Computed values

| Formula | Space group | System | Method | Remark | Net magnetic moment [μB/atom] |
|---|---|---|---|---|---|
| (110)-oriented tetragonal ZnCo3 surface | P4/mmm | 5.3 Å thick | SOGGA | - | 1.25 |
| monoclinic Cu6Ni3Co | C2 | - | r2SCAN | - | 0.33 |
| (100)-oriented orthorhombic Ru2ScKO6 surface | Imm2 | 11.3 Å thick | HSEsol | - | 0.40 |
| (100)-oriented tetragonal CrMn2GeN surface | I4/mcm | 10.3 Å thick | HSE06 | - | 1.46 |
| RhCo5Ni2 | Pmmn | (100) surface, 8.1 Å film | HSE06 | doubtful: the cells may be in different spin or electronic states, so their differences needn't come from the stated change | 1.57 |
| tetragonal NiCo2Ta | I-4m2 | - | OFR2 | - | 0.42 |
| BaCoAuP | P4/nmm | (100) surface, 3.8 Å film | r2SCAN | - | 0.25 |
| RuCo4Ni3 | Pmm2 | (110) surface, 10.1 Å film | PBEsol | - | 0.97 |
| CoCu3Al4 | P4/mmm | (110) surface, 10.3 Å film | r2SCAN+rVV10 | - | 0.08 |
| tetragonal Pt10Mn2AsP | I4/mmm | - | HISS | - | 0.72 |
| tetragonal Pd2Fe5V | I4/mmm | - | vdW-DF2 | doubtful | 1.29 |
| hexagonal Co6BSiGe | P-6 | - | MGGAC | - | 0.82 |
| Ir2CaB2 | - | film, in (010) orientation,, approx. thickness 9 Å, Gd instead of the outermost Ca | PBEsol | - | 0.70 |
| (100)-oriented monoclinic RhFe5 surface | C2/m | 12.9 Å thick | r2SCAN | - | 2.58 |
| CaMnF6 | C2/m | (010) surface, 11.4 Å film | r2SCAN+rVV10 | - | 0.38 |
| CoFe3Mn | - | film, in (010) orientation,, approximately 8 Å thick, indexed in the ordered unit cell, with Pt on the outermost Mn sites | r2SCAN | - | 2.43 |